Computed values

| crystal | symmetry | case | functional | remark | result |
|---|---|---|---|---|---|
| the reaction NH* + O* → OH* + N* on Al-terminated RuAl(100) | - | - | harmonic transition-state theory on r2SCAN+rVV10//rev-vdW-DF2 | the same calculation in rev-vdW-DF2 missed its lab check on barriers | log10 kb (s⁻¹ per site, unit coverages) at 300 °C 9.5 |
| SiO2 glass | - | one CO molecule, at one cell's lowest site, centred 3.05 Å from the nearest atom of the undisturbed glass, closest contact C to O 2.99 Å | rev-vdW-DF2 on r2SCAN+rVV10 geometries | not checked against measurements; a learned potential made the glass | solution energy (relative to the free gas, negative if bound) -0.22 eV |
| gas-phase reaction HfCpCl3 + Si(OSiH3)3 → HfCpCl2 + SiCl(OSiH3)3 | - | second reactant: a molecular model of an E′ centre, which is a threefold Si with an unpaired electron; surface modeled: silica | PW6B95-D3(BJ)//ωB97X-D3(BJ) | not checked against measurements; strong spin-orbit coupling is left out | ΔHr(T = 298 K) -8.1 kJ/mol |
| HfO2 in the tetragonal P42/nmc structure with Mg replacing 3.12% of the cations, charge-balanced by vacancies on 1.56% of the O sites | - | clamped to the polar phase's (111) plane at -2% biaxial strain, in its own lowest orientation, one quasi-random Hf31MgO63 cell | HSE06 on r2SCAN+rVV10 geometries | not checked against measurements; the tetragonal cell is distorted, and is tetragonal only on average | calculated band gap (counting any defect levels) 6.02 eV |
| isolated neutral Na–Hf atom pair | - | lowest electronic state found, head-on collision, by centre-of-mass energy | scalar-relativistic Hartree-Fock | not checked against measurements; lacks spin-orbit coupling, which matters here | r_min at 1 eV 2.526 Å; r_min at 3 eV 2.046 Å; r_min at 10 eV 1.618 Å; r_min at 30 eV 1.304 Å; r_min at 100 eV 0.986 Å |
| the reaction CH3NCH* → CH3N* + CH* on Si-terminated C49-TiSi2(021) (axes a < c < b) | - | - | r2SCAN+rVV10//rev-vdW-DF2 | not checked against measurements | ΔE of reaction with adsorbates at infinite separation -1.17 eV |
| W(110) (clean surface) | - | inhibitor layer of butylphosphonic acid (bound by BuPO3H2 → PC4H10O3* + ½ H2), 1.48 nm² cell | RPBE//r2SCAN+rVV10 | r2SCAN+rVV10 missed its lab check on layers' densities and losses | reaction energy per additional molecule on increasing the coverage from 0 to 0.7 nm⁻² -1.16 eV; reaction energy per additional molecule on increasing the coverage from 0.7 to 1.3 nm⁻² -1.11 eV; reaction energy per additional molecule on increasing the coverage from 1.3 to 2 nm⁻² -0.86 eV; reaction energy per additional molecule on increasing the coverage from 2 to 2.7 nm⁻² -0.66 eV; reaction energy per additional molecule on increasing the coverage from 2.7 to 3.4 nm⁻² -0.61 eV; reaction energy per additional molecule on increasing the coverage from 3.4 to 4 nm⁻² -1.34 eV |
| gaseous ReI2⁻ | - | quintet, anion of: rhenium diiodide | ωB97X-D3(BJ) | - | Hirshfeld charge of the rhenium atom -0.22 e; q_Hirshfeld per I atom -0.39 e; unpaired spin population on rhenium from Hirshfeld analysis 3.67; Hirshfeld spin population per I atom 0.16 |
| Ta(110) with adsorbed H2O and no other surface species or termination layer | - | coverage 0.81 per nm², intact | RPA@PBEsol//r2SCAN+rVV10 | not checked against measurements; at best metastable, as a reacted form is lower in r2SCAN+rVV10 | Ead (negative values indicate attraction to the surface) -0.57 eV |
| alpha-Al2O3 | R-3c | Ge on Al's site next to a vacancy of O, charge -2, spin 1/2, about C1 symmetry, nucleus: O with 3 Al at 1.76 to 1.83 Å, 2.64 Å from the atom with the most spin | HSE06 | - | a_iso(¹⁷O) -55.3 MHz; ¹⁷O anisotropic hfi parameter (A∥ − a)/2 -7.94 MHz; CQ(¹⁷O) 2.82 MHz; EFG asymmetry parameter η 0.68; local spin population from Voronoi analysis 0.063 electrons; s-projected spin magnetization within the atom's PAW sphere 0.006 electrons |
| aluminum nitride | - | Si_{N} center, charge 0, spin 1/2, about C1 symmetry, nucleus: N with 4 Al at 1.88 to 1.91 Å, 3.13 Å from the atom with the most spin, mean of 2 alike | DD-PBE0 on HSE06 geometries | - | a_iso(¹⁴N) 13.5 MHz; axial part b of the ¹⁴N hyperfine interaction (A∥ = a_iso + 2b) 3.82 MHz; ¹⁴N nuclear quadrupole coupling constant 0.27 MHz; local spin population from Voronoi analysis 0.073 electrons |
| Al(N(CH3)2)(CH3)2 adsorbate on a γ-TiAl(110) slab with a terminating Al layer | - | - | detailed balance with unit sticking on optB88-vdW//rev-vdW-DF2 | the same calculation in rev-vdW-DF2 missed its lab check on binding energies; some starts fell apart, so it may be short-lived | log10 of the rate constant for desorption in s⁻¹ at 200 °C 1.6; log10 of the rate constant for desorption in s⁻¹ at 300 °C 4.7; log10 of the rate constant for desorption in s⁻¹ at 400 °C 6.9 |
| gaseous PMe | - | name: methylphosphorus | B2GP-PLYP-D3(BJ)//ωB97X-D3(BJ) | not checked against measurements | vertical ionization potential 9.00 eV; adiabatic ionization energy 8.82 eV; electron affinity at the fixed neutral geometry 0.45 eV; EA_ad 0.52 eV; VDE of the anion 0.53 eV |
| the aqueous conversion of [Ce(H2PO4)(OH)(H2O)6]²⁺ (dodecahedral, singlet, ligand bound by 1 phosphoryl O, protonated at phosphoryl O ×2) to [Ce(H2PO4)(OH)(H2O)5]²⁺ (square antiprismatic, singlet, ligand bound by 2 phosphoryl O, protonated at phosphoryl O ×2) | - | balanced by liquid water; ligand, in any protonation state: phosphate | r2SCAN-D4/SMD//B3LYP-D4 with no outer waters | not checked against measurements | standard ΔG at 25 °C 1.4 kJ/mol |
| indium arsenide | F-43m | intrinsic SF on (111), with 2×10²⁰ free electrons per cm³ | LDA on r2SCAN geometries | not checked against measurements | planar fault energy 37.0 mJ/m² |
| bare, unpassivated (110) NiAl | - | surface Ni atom (bonded to 6 Al and 4 Ni, and to Zn of the adsorbate; 0.2 Å below the adsorbate-free surface's top heavy atom; one of 2 alike) beside reacted ZnMe2 (split into CH3Zn (on Al and Ni) and CH3 (on Al and Ni)), coverage 1.08 per nm² | RPBE ΔSCF on r2SCAN+rVV10 geometries | its lab check passed, but had no case like this; other products may be lower | EB(Ni 2p3/2) (EF = 0, calibrated to one experimental line) 852.75 eV; Ni 2p3/2 CLS relative to the substrate component -0.12 eV |
| gas-phase dissociative electron attachment e⁻ + Se(NH2)(OiPr) → Se(NH2) + OiPr⁻ | - | - | ωB97M-V//ωB97X-D3(BJ) | not checked against measurements | thermochemical threshold Eth(0 K) 0.53 eV |
| hydrogenated amorphous silicon carbonitride (SiCN:H) with 39% H (modelled as Si36N22C28H54) | - | reaction Si-N + HF → Si-F + H-N of one molecule with one Si-N bond, at one 1.77 Å bond picked for a low transition state, with the attacked Si bonded to 1 H and 3 N, and the leaving N to 1 H and 2 Si at angles of 114° and 126° to the bond | r2SCAN+rVV10 | this method missed its lab check on reaction energies; the glass is a bond-switching model | reaction free energy (25 °C, 1 bar of each gas) -0.62 eV; reaction free energy (400 °C, 1 bar of each gas) -0.07 eV; reaction free energy (900 °C, 1 bar of each gas) 0.65 eV |
| cyclo[C(CH(CH3)2)CHCHC(CH3)(O)CHCH] adsorbed on Ru(10-11) | - | - | r2SCAN+rVV10//rev-vdW-DF2 | the same calculation in rev-vdW-DF2 missed its lab check | formation energy relative to CH4(g), H2O(g) and H2(g) 6.88 eV |
| borophosphosilicate glass with three B and two P to 14 Si (modelled as Si28B6P4O75) | - | reaction B-O + NH3 → B-NH2 + H-O of one molecule with one B-O bond, at one 1.36 Å bond picked as typical, with the attacked B bonded to 3 O, and the leaving O to 1 B and 1 Si at an angle of 127° to the bond | r2SCAN+rVV10 | the glass is a bond-switching model | calculated Γ-point band gap of the cell before the molecule is introduced 5.71 eV; calculated zone-centre energy gap of the cell before the neighbouring molecule reacts 5.72 eV; calculated supercell bandgap at the Γ point in the transition state 5.37 eV; calculated Eg(Γ) of the product cell 5.50 eV |
| the gas-phase dissociative ionization e⁻ + BeI2 → BeI⁺ + I + 2 e⁻ | - | - | CCSD(T)//ωB97X-D3(BJ) | not checked against measurements | thermochemical threshold Eth(0 K) 12.22 eV |
| amorphous 4:1:1 indium-gallium-zinc oxide | - | Ga atom (bonded to 4 O; to 5 O without the defect; 2.79 Å from the defect) at an O vacancy (charge +2; the missing O was bonded to 2 In and 2 Ga; nearest metals Ga at 2.2 Å, In at 2.3 Å, In at 2.5 Å, Ga at 2.8 Å and Zn at 3.3 Å) | HSE06 on r2SCAN geometries | such values missed their lab check; a learned potential made the glass; includes a lasting rearrangement of the glass | ⁷¹Ga quadrupolar coupling constant C_Q 24.0 MHz |
| wurtzite GaN with Zn on 16.7% of the cation sites and Si on 16.7% of the cation sites | - | (0001) film at +2% biaxial strain, one quasi-random Ga32Zn8Si8N48 cell | r2SCAN+rVV10 | this method missed its lab check | basal-plane high-frequency permittivity ε∞,11, 3 ∥ c 5.45; ε∞ (E ∥ c) 5.49 |
| ordered Hf0.5Zr0.5O2 | Pc | F_{O}–C_{O}, an ordered alloy, in its lowest form at each charge | DD-r2SCAN | its two charges lie on unlike sites or axes; not checked against measurements | (+/−) level relative to the valence band maximum 3.22 eV; pressure coefficient of ε(+1/-1) − EV 0 meV/GPa; pressure coefficient of the depth of the (+1/-1) charge transition level below the conduction band edge 13 meV/GPa |
| CSL Σ3 asymmetric tilt grain boundary (55-7)/(-1-13), common axis [1-10], in fcc iridium | - | - | r²SCAN | not checked against measurements | work of separation (W_sep) 4.53 J/m2 |
| wurtzite ZnO alloyed with Na and Ga at 25% and 25% of the cation sites, respectively | - | stress-free, one quasi-random Zn24Na12Ga12O48 cell | HSE06 | the same calculation in r2SCAN+rVV10 missed its lab check | basal-plane high-frequency permittivity ε∞,11, 3 ∥ c 3.34; ε∞ (E ∥ c) 3.38 |
| silicon | - | Zr_{Si} center | HSE06 | - | minimum Zr–Si interatomic distance in charge state +1 2.57 Å; Zr off-site displacement, q = +1 0.89 Å; minimum Zr–Si interatomic distance in charge state 0 2.52 Å; Zr off-site displacement, q = 0 0.94 Å |
| LaPt2Ge2 | P4/nmm | r2SCAN structure | LAK + Boltzmann transport with a constant mean free path | not checked against measurements | orbital contribution to the transverse MR ratio (3-axis avg., B·λ = 100 T·nm) 2.0 %; orbital contribution to the transverse MR ratio (3-axis avg., B·λ = 1000 T·nm) 54 %; orbital Δρ/ρ (B ∥ I, three-axis average, Bℓ = 100 T nm) 0.65 %; orbital Δρ/ρ (B ∥ I, three-axis average, Bℓ = 1000 T nm) 13 % |
| gaseous NiBr(NH2) | - | name: amidobromonickel | binary-encounter-Bethe (BEB) theory on Hartree-Fock orbitals with an ωB97M-V threshold | not checked against measurements; its ionization threshold is unsure; Hartree-Fock's electronic state may differ from DFT's | maximum total electron-impact ionization cross section 9.30 Å²; E(σ_max) for electron-impact ionization 72 eV |
| Al substituting for one Si atom at a depth of 0.6 Å in Co/Si-terminated CoSi(100) | - | - | rev-vdW-DF2 | - | height of Al relative to the top atomic plane of the clean surface -0.56 Å; Al displacement from the ideal lattice site 0.09 Å; r(Al–nearest Co) 2.36 Å; r(Al–nearest Si) 2.65 Å; net charge on aluminum (Bader partitioning) 1.78 e; maximum host-atom displacement 0.13 Å |
| a shorted capacitor of tetragonal (P4mm) BaTiO3 (001) between SrO-ended SrRuO3(001) electrodes | - | 17 cation planes thick, ending in TiO2, cubic perovskite SrRuO3 strained to fit the film, abrupt single-domain model, with Zr in place of all the outermost cations at its top interface, polarized away from the top interface, planes counted from the interface that the polarization points away from | r2SCAN+rVV10 | not checked against measurements | out-of-plane polar offset Δz(cation–anion) at cation plane 13 0.11 Å; out-of-plane polar offset Δz(cation–anion) at cation plane 14 0.09 Å; out-of-plane polar offset Δz(cation–anion) at cation plane 15 0.11 Å; out-of-plane polar offset Δz(cation–anion) at cation plane 16 0.10 Å; out-of-plane polar offset Δz(cation–anion) at cation plane 17 0.07 Å |
| gas-phase dissociation SiMe2(OH)⁺ → SiMe2 + OH⁺ | - | - | ωB97M-V//ωB97X-D3(BJ) | not checked against measurements | E_diss at 0 K 11.14 eV |